Simulation summary

tetragonal CuAuCaGe2 (I-4m2) | r²SCAN+SOC | density of states within about 0.4 eV of the Fermi level 0.302 states/eV per atom